## Ba3SrGa3 (space group P6_3/mmc, no. 194)
DFT (r2SCAN) results
nearest neighbours (Ga–Ga): 2.49 Å
nearest neighbours (Ba–Ga): 3.36 Å
nearest neighbours (Sr–Ga): 3.74 Å